DFT results

According to DFT (r2SCAN), hexagonal WC (P-6m2, hexagonal) (structure type WC, [2-1-10] tensile test at a constant 4 GPa confining pressure, otherwise relaxed, stress and strain zeroed after hydrostatic loading) has a lowest phonon frequency (over a small supercell's wavevectors without the translations, negative if imaginary, at 20% tensile strain) of 3.49 THz. According to DFT (r2SCAN), cubic TiN (Fm-3m, cubic) ((111)[1-10] shear loading, all other σij = 0) (remark: past the first instability in r2SCAN) has a lowest phonon frequency (over a small supercell's wavevectors without the translations, negative if imaginary, at 21% shear strain) of -3.27 THz. At the DFT-PBEsol level, Co (Fm-3m) (in shear on (111) along [-1-12], other stresses relaxed) shows a lowest phonon frequency (over a small supercell's wavevectors without the translations, negative if imaginary, at 14% shear strain) of 1.24 THz. According to DFT (r2SCAN), tetragonal Sn (I41/amd, tetragonal) (β-tin type, [100] shear on (010), remaining stresses relaxed to zero) has a lowest phonon frequency (over a small supercell's wavevectors without the translations, negative if imaginary, at 14% shear strain) of 0.95 THz. At the DFT (r2SCAN) level, CoAl (Pm-3m) (in uniaxial strain normal to (111), lateral lattice held) (remark: run without spin, though a magnetic state lies lower at the highest stress) shows a lowest phonon frequency (over a small supercell's wavevectors without the translations, negative if imaginary, at 21% tensile strain) of 2.21 THz. According to DFT (r2SCAN), ZrO2 (P21/c) (baddeleyite structure, axes a < b < c, β = 99°, in shear on (110) along [00-1], other stresses relaxed) has a lowest phonon frequency (of the zone-centre optical modes, negative if imaginary, at 10.5% shear strain) of 2.78 THz. According to DFT (r2SCAN), W (Pm-3n) (A15 structure, in shear on (001) along [110], other stresses relaxed) has a lowest phonon frequency (over a small supercell's wavevectors without the translations, negative if imaginary, at 17.5% shear strain) of 2.50 THz and a lowest phonon frequency (over a small supercell's wavevectors without the translations, negative if imaginary, at 24.5% shear strain) of 1.14 THz. According to DFT (r2SCAN), tetragonal AlTi (P4/mmm, tetragonal) (L10 phase, relaxed shear along [100] on the (001) plane) (remark: run without spin, though a magnetic state lies lower at the highest stress; past the first instability in r2SCAN) has a lowest phonon frequency (over a small supercell's wavevectors without the translations, negative if imaginary, at 21% shear strain) of -1.89 THz.